Simulation summary

hybrid DFT (HSE06) predicts that AgZn2InPo4 in I-4 (no spin) has a calculated band gap E_g of 0.0 eV.

G0W0 with spin-orbit coupling gives BiIn17Mo3O36 in #1 a calculated band gap E_g of 3.0 eV.

hybrid DFT (HSE06) predicts that Se3TaTl in #62 has a calculated band gap E_g of 0.6 eV.

DFT (r2SCAN) gives Co2Ge2Np in #139 a calculated band gap E_g of 0.0 eV.

HSE06 with spin-orbit coupling predicts that AsBiTe3 in #11 has a calculated band gap E_g of 0.4 eV.

hybrid DFT (HSE06) predicts that AlN2Zr4 in #63 has a calculated band gap E_g of 0.0 eV.

r2SCAN+rVV10 gives As4Te3S3 in Cm a calculated band gap E_g of 0.7 eV.

hybrid DFT (HSE06) gives Rb4OBr2 in I4/mmm a calculated band gap E_g of 1.7 eV.

hybrid DFT (HSE06) gives GaInO3 II a calculated band gap E_g of 3.3 eV. In experiments on GaInO3 (β-Ga2O3 type, C2/m), the band gap is 3.3 eV (approximate).

DD-r2SCANH with spin-orbit coupling gives Na5Ag3S4 in Pccm a calculated band gap E_g of 3.4 eV.

HSEsol gives O16Sr2Zr7 in #148 a calculated band gap E_g of 5.7 eV.

G0W0 with spin-orbit coupling predicts that arsenopyrite-type AsFeTe has a calculated band gap E_g of 1.0 eV.